Simulation summary

Q: What does r²SCAN+rVV10 give for Cu$_2$Cd$_3$Cl$_8$ (copper cadmium chloride) (C2/m, monoclinic)?
A: The hole effective mass along b is 3.6 m0 and the m$_h$ at 3° to [001] is 6.4 m0.

Q: What does r2SCAN give for KLiCdO$_2$ (potassium lithium cadmium oxide) (C2/m, monoclinic)?
A: The volume per atom is 14.6 Å³/atom.